Simulation summary

When Y2Mn5Fe6Co6 in R-3m is calculated with GGA-PBE, the cell volume per atom is 13 Å3/atom.